DFT results

| Crystal | System | Method | Remark | Result |
|---|---|---|---|---|
| polar orthorhombic (Pca21) HfO2 with Al on 12.5% of the cation sites, Ge on 6.25% of the cation sites and compensating vacancies on 3.12% of the O sites | stress-free, one quasi-random Hf26Al4Ge2O62 cell, uniform polarization reversal through the tetragonal structure | DFT (LDA) | not checked against measurements; the polar phase is strongly distorted; the tetragonal structure is distorted | energy barrier for polarization reversal 40.0 meV per formula unit; energy offset of the reversed-polarization state from the starting state, without dopant migration 22.6 meV per formula unit; ½ΔP on switching, c-axis component 35.5 μC cm⁻² |
| wurtzite AlN co-doped with Ca (8.33% of cation sites) and V (4.17% of cation sites) | stress-free, one Al42Ca4V2N48 SQS, homogeneous ferroelectric reversal along the path through the layered-hexagonal nonpolar reference | DFT (LDA) | not checked against measurements | energy barrier for polarization reversal 148.1 meV per formula unit; energy offset of the reversed-polarization state from the starting state, without dopant migration 3.4 meV per formula unit; ½ΔP on switching, c-axis component 127.6 μC cm⁻² |
| polar orthorhombic (Pca21) ZrO2 | (001) film at -2% biaxial strain, uniform polarization reversal with oxygen crossing the cation planes, through Pbcm | DFT (r2SCAN) | not checked against measurements | energy barrier for polarization reversal 132.4 meV per formula unit; ½ΔP on switching, c-axis component 65.3 μC cm⁻² |
| Mg-doped wurtzite ZnO with Mg on 16.7% of cation sites | stress-free, one Zn40Mg8O48 SQS, homogeneous ferroelectric reversal along the path through the layered-hexagonal nonpolar reference | DFT-PBEsol | not checked against measurements | energy barrier for polarization reversal 89.6 meV per formula unit; energy offset of the reversed-polarization state from the starting state, without dopant migration -0.1 meV per formula unit |
| polar orthorhombic ZrO2 (space group 29) with cation-site Al at 6.25% and compensating O vacancies on 1.56% of the O sublattice | (111) film, -1% biaxial strain, one Zr30Al2O63 SQS, lowest-barrier unconstrained switching path found, 32 f.u. | HSE06 on r²SCAN+rVV10 geometries | not checked against measurements; the polar phase is strongly distorted | energy barrier for polarization reversal 13.9 meV per formula unit |
| polar orthorhombic (Pca21) HfO2 with La on 6.25% of the cation sites, Al on 6.25% of the cation sites and compensating vacancies on 3.12% of the O sites | stress-free, one quasi-random Hf28La2Al2O62 cell, uniform polarization reversal with the polar and spacer layers swapping roles | DFT (LDA) | not checked against measurements; the polar phase is strongly distorted; includes an atom's hop to another site | energy barrier for polarization reversal 26.4 meV per formula unit; energy offset of the reversed-polarization state from the starting state, without dopant migration 9.4 meV per formula unit; ½ΔP on switching, c-axis component 44.7 μC cm⁻² |
| Te-substituted Pca2₁ ZrO2, 3.12% of cation sites | zero stress, single Zr31TeO64 SQS, homogeneous polarization switching via the tetragonal phase | DFT (LDA) | not checked against measurements | energy barrier for polarization reversal 43.7 meV per formula unit; energy offset of the reversed-polarization state from the starting state, without dopant migration 0.2 meV per formula unit; ½ΔP on switching, c-axis component 54.4 μC cm⁻² |
| Lu-doped wurtzite GaN with Lu on 16.7% of cation sites | (0001) film, -3% biaxial strain, one Ga40Lu8N48 SQS, lowest-barrier unconstrained switching path found, 48 f.u. | r²SCAN+rVV10 | not checked against measurements | energy barrier for polarization reversal 111.8 meV per formula unit |
| polar orthorhombic (Pca21) HfO2 with Al on 3.12% of the cation sites and Nb on 3.12% of the cation sites | stress-free, one quasi-random Hf30AlNbO64 cell, uniform polarization reversal with the polar and spacer layers swapping roles | DFT (r2SCAN) | not checked against measurements | energy barrier for polarization reversal 41.5 meV per formula unit; energy offset of the reversed-polarization state from the starting state, without dopant migration -2.1 meV per formula unit; ½ΔP on switching, c-axis component 49.4 μC cm⁻² |
| polar orthorhombic (Pca21) ZrO2 with Co on 6.25% of the cation sites and compensating vacancies on 3.12% of the O sites | stress-free, one quasi-random Zr30Co2O62 cell, lowest unconstrained path found for polarization reversal in 32 formula units | DFT (r2SCAN) | not checked against measurements; its saddle is one of uniform reversal | energy barrier for polarization reversal 20.4 meV per formula unit |
| polar orthorhombic (Pca21) HfO2 with Ca on 3.12% of the cation sites and compensating vacancies on 1.56% of the O sites | (111) film at -2% biaxial strain, one quasi-random Hf31CaO63 cell, uniform polarization reversal with the polar and spacer layers swapping roles | DFT (LDA) | not checked against measurements | energy barrier for polarization reversal 63.6 meV per formula unit; energy offset of the reversed-polarization state from the starting state, without dopant migration 31.1 meV per formula unit; ½ΔP on switching, c-axis component 55.7 μC cm⁻² |
| wurtzite AlN co-doped with Zn (4.17% of cation sites) and Zr (4.17% of cation sites) | stress-free, one Al44Zn2Zr2N48 SQS, homogeneous ferroelectric reversal along the path through the layered-hexagonal nonpolar reference | DFT (LDA) | not checked against measurements | energy barrier for polarization reversal 174.9 meV per formula unit; energy offset of the reversed-polarization state from the starting state, without dopant migration 2.7 meV per formula unit; ½ΔP on switching, c-axis component 132.1 μC cm⁻² |
| Pca2₁ HfO2 with Y on 12.5% and Ta on 12.5% of the cation sites | zero stress, single Hf24Y4Ta4O64 SQS, homogeneous polarization switching via the tetragonal phase | DFT-PBEsol | not checked against measurements | energy barrier for polarization reversal 55.6 meV per formula unit; energy offset of the reversed-polarization state from the starting state, without dopant migration -2.1 meV per formula unit; ½ΔP on switching, c-axis component 53.5 μC cm⁻² |
| HfO2 in the polar orthorhombic Pca2_1 phase | (001)-oriented film at -1% biaxial strain, lowest unconstrained polarization-switching path found for 32 formula units | DFT (r2SCAN) | not checked against measurements | energy barrier for polarization reversal 35.7 meV per formula unit |
| ferroelectric orthorhombic (Pca2_1) ZrO2 with 1.56% uncompensated oxygen vacancies (per O site) | tetragonal-phase-mediated homogeneous ferroelectric switching, Zr32O63 supercell, zero external stress | DFT (r2SCAN) | not checked against measurements | energy barrier for polarization reversal 39.8 meV per formula unit; energy offset of the reversed-polarization state from the starting state, without dopant migration 0.0 meV per formula unit; ½ΔP on switching, c-axis component 52.4 μC cm⁻² |
| Ca-doped wurtzite ZnO with Ca on 8.33% of cation sites | σ = 0, Zn44Ca4O48 SQS (one configuration), lowest path found for P reversal of 48 f.u., no constraint on the path | DFT (r2SCAN) | not checked against measurements | energy barrier for polarization reversal 52.4 meV per formula unit |